Computed values

* T′-phase CuNd2O4: r2SCAN (remark: with HSE06's ε∞) highest phonon at Γ with LO-TO splitting 623 cm⁻¹